DFT results

Calculations on Sn₃SiC [No. 46] (at a pressure of 2 GPa) with DFT-r2SCAN yield a longest distance from C to its first shell of neighbours of 1.667 Å and a change in volume of -2.421 %.